With r2SCAN on HSE06 geometries, we obtain for zirconium substituting for hafnium paired with a nitrogen interstitial in monoclinic hafnium dioxide in P21/c (charge 0, spin 1/2, about C1 symmetry, nucleus: O with 3 Hf at 2.04 to 2.15 Å, 2.51 Å from the atom with the most spin) (remark: this charge is never the stable one) a quadrupolar coupling constant χ of oxygen-17 of 0.67 MHz and a Voronoi spin population of the atom of 0.055 electrons.